Computed values

Within r²SCAN, Ba2Zn3AlGe4 (P-4m2) is found to have a resistivity–mean free path product along the worst axis of 265 ×10⁻¹⁶ Ω m².
TiCuSb (I4/mmm, No. 139) was studied in r²SCAN, where its resistivity–mean free path product along the worst axis equals 30.2 ×10⁻¹⁶ Ω m².